Simulation summary

non-crystalline InGaZnO₄ carrying 6.9 OH per nm² of surface, O atom (bonded to C; accepting an H bond from O) of intact adsorbed CO2, coverage 0.86 × 10¹⁴ cm⁻² by HSE06 ΔSCF on r²SCAN+rVV10 geometries (remark: not checked against measurements; one small patch, and a learned potential made the glass; the surface is metastable, as it has a lower form; at best metastable, as a reacted form is lower; a bond of the surface opens) => O 1s binding energy shift relative to O bonded to C in gas-phase CO₂ -5.26 eV
MoCl₄ + Si₂H₆ → Mo(SiH₃)Cl₃ + SiH₃Cl (silylation, gas phase) by r²SCAN-D4//ωB97X-D3(BJ) (remark: not checked against measurements) => enthalpy change from reactants to products at 298 K 1.5 kJ/mol